PBE gives the (010) face of ordered Ge0.5Si0.5O2 [No. 14] (8.7 Å slab) a mean distance to the nearest neighbour of 1.777 Å, a distance between the film's outermost nuclei of 8.454 Å and a shortest distance between two atoms of 1.717 Å. PBEsol gives a (100) slab of ReCoB (approximately 8 Å thick, with Pd on the outermost Co sites) a mean distance to the nearest neighbour of 2.143 Å, a height between the outermost atoms of 7.894 Å and a distance from a replaced site to the nearest atom of the rest of the film of 2.118 Å. PBE+D3(BJ) predicts that an ultrathin sheet of LiTa2S4 [No. 164] (layer count 2) has a mean distance to the nearest neighbour of 2.472 Å, a height between the outermost atoms of 21.62 Å and a mean spacing of the layers of 12.16 Å. PBE gives the (010) face of PdNiGeSi [No. 31] (11.5 Å slab) a mean distance to the nearest neighbour of 2.385 Å, a distance between the film's outermost nuclei of 10.63 Å and a shortest distance between two atoms of 2.295 Å. PBE predicts that the (11-20) face of Cs2FI [No. 166] (4.8 Å slab) has a mean distance to the nearest neighbour of 3.061 Å, a distance between the film's outermost nuclei of 3.376 Å and a shortest distance between two atoms of 2.821 Å. PBE predicts that the (010) face of MnCoP [No. 62] (3.4 Å slab) has a mean distance to the nearest neighbour of 2.279 Å, a distance between the film's outermost nuclei of 2.030 Å and a shortest distance between two atoms of 2.229 Å. LDA predicts that the (110) face of CsCl [No. 221] (14.0 Å slab) has a mean distance to the nearest neighbour of 3.411 Å, a distance between the film's outermost nuclei of 11.17 Å and a shortest distance between two atoms of 3.400 Å. PBE gives the (010) face of HfTi2Si3C6 [No. 8] (14.5 Å slab) a mean distance to the nearest neighbour of 1.927 Å, a distance between the film's outermost nuclei of 13.27 Å and a shortest distance between two atoms of 1.811 Å. PBEsol predicts that the (11-20) face of Mg3STe2 [No. 164] (10.0 Å slab) has a mean distance to the nearest neighbour of 2.683 Å, a distance between the film's outermost nuclei of 8.547 Å and a shortest distance between two atoms of 2.515 Å. PBEsol gives the (11-20) face of AuCuSn2 [No. 164] (4.2 Å slab) a mean distance to the nearest neighbour of 2.601 Å, a distance between the film's outermost nuclei of 2.305 Å and a shortest distance between two atoms of 2.596 Å. PBE predicts that the (110) face of ordered W0.5Mo0.5Si2 [No. 67] (5.9 Å slab) has a mean distance to the nearest neighbour of 2.438 Å, a distance between the film's outermost nuclei of 5.442 Å and a shortest distance between two atoms of 2.341 Å. PBEsol gives the (10-10) face of wurtzite HgSe (3.8 Å slab) a mean distance to the nearest neighbour of 2.584 Å, a distance between the film's outermost nuclei of 1.916 Å and a shortest distance between two atoms of 2.584 Å. PBEsol predicts that the (11-20) face of LiGaGe [No. 186] (8.4 Å slab) has a mean distance to the nearest neighbour of 2.562 Å, a distance between the film's outermost nuclei of 6.531 Å and a shortest distance between two atoms of 2.467 Å. PBE+D3(BJ) predicts that a sheet of TiSnSSe3 [Cm] (3 layers) has a mean distance to the nearest neighbour of 2.543 Å, a height between the outermost atoms of 15.18 Å and a mean spacing of the layers of 5.986 Å. PBE predicts that the (11-20) face of ordered CdS0.6Se0.4 [No. 160] (8.5 Å slab) has a mean distance to the nearest neighbour of 2.538 Å, a distance between the film's outermost nuclei of 7.077 Å and a shortest distance between two atoms of 2.492 Å. PBE+D3(BJ) gives an ultrathin sheet of HfSeTe [No. 156] (layer count 2) a mean distance to the nearest neighbour of 2.737 Å, a height between the outermost atoms of 9.840 Å and a mean spacing of the layers of 6.595 Å. LDA gives the (10-10) face of 6H-ZnS [No. 186] (10.8 Å slab) a mean distance to the nearest neighbour of 2.218 Å, a distance between the film's outermost nuclei of 10.23 Å and a shortest distance between two atoms of 2.067 Å. PBE predicts that the (110) face of rocksalt ZrN (16.3 Å slab) has a mean distance to the nearest neighbour of 2.247 Å, a distance between the film's outermost nuclei of 14.45 Å and a shortest distance between two atoms of 2.179 Å. r2SCAN+D3(BJ) gives a sheet of WTe2 [Pmn21] (2 layers) a mean distance to the nearest neighbour of 2.744 Å, a height between the outermost atoms of 11.30 Å and a mean spacing of the layers of 7.151 Å. PBE predicts that the (11-20) face of ordered HgSe0.4Te0.6 [No. 160] (9.2 Å slab) has a mean distance to the nearest neighbour of 2.707 Å, a distance between the film's outermost nuclei of 7.733 Å and a shortest distance between two atoms of 2.626 Å. PBEsol predicts that the (11-20) surface of Co2NiSi6 [P-3m1] (7.5 Å film) has a mean distance to the nearest neighbour of 2.289 Å, a distance between the film's outermost nuclei of 5.798 Å and a shortest distance between two atoms of 2.258 Å. PBE+D3(BJ) gives a sheet of Cd2AsI [P3m1] (3 layers) a mean distance to the nearest neighbour of 2.687 Å, a height between the outermost atoms of 19.32 Å and a mean spacing of the layers of 7.585 Å. PBE gives the (11-20) surface of AgSbSeTe [P3m1] (4.2 Å film) a mean distance to the nearest neighbour of 2.642 Å, a distance between the film's outermost nuclei of 3.196 Å and a shortest distance between two atoms of 2.614 Å. PBE+D3(BJ) gives a sheet of BiSbTe3 [P2/m] (2 layers) a mean distance to the nearest neighbour of 3.043 Å, a height between the outermost atoms of 17.62 Å and a mean spacing of the layers of 10.11 Å. PBEsol predicts that the (11-20) surface of PbSnTe2 [R-3m] (4.5 Å film) has a mean distance to the nearest neighbour of 2.959 Å, a distance between the film's outermost nuclei of 2.315 Å and a shortest distance between two atoms of 2.935 Å. PBEsol predicts that the (110) face of FeCo [No. 221] (9.9 Å slab) has a mean distance to the nearest neighbour of 2.385 Å, a distance between the film's outermost nuclei of 7.977 Å and a shortest distance between two atoms of 2.326 Å. PBEsol predicts that a (100) slab of AlSnN2Br (thickness t ≈ 7 Å (ordered-cell indices), Cl substitution at the outermost Br sites) has a mean distance to the nearest neighbour of 1.985 Å, a height between the outermost atoms of 5.963 Å and a distance from a replaced site to the nearest atom of the rest of the film of 2.388 Å. PBEsol gives the (110) face of L10 NiPd (5.7 Å slab) a mean distance to the nearest neighbour of 2.535 Å, a distance between the film's outermost nuclei of 3.824 Å and a shortest distance between two atoms of 2.486 Å. PBEsol predicts that the (010) surface of CoAgCu3 [Imm2] (7.2 Å film) has a mean distance to the nearest neighbour of 2.492 Å, a distance between the film's outermost nuclei of 5.664 Å and a shortest distance between two atoms of 2.439 Å. PBE predicts that the (001) face of NaCl-type TlBr (6.8 Å slab) has a mean distance to the nearest neighbour of 3.128 Å, a distance between the film's outermost nuclei of 3.291 Å and a shortest distance between two atoms of 3.128 Å. PBE gives the (11-20) face of Li2Zn [No. 160] (5.7 Å slab) a mean distance to the nearest neighbour of 2.627 Å, a distance between the film's outermost nuclei of 4.959 Å and a shortest distance between two atoms of 2.541 Å. r2SCAN gives the (11-20) face of Y2C electride (10.7 Å slab) a mean distance to the nearest neighbour of 2.342 Å, a distance between the film's outermost nuclei of 8.979 Å and a shortest distance between two atoms of 2.286 Å.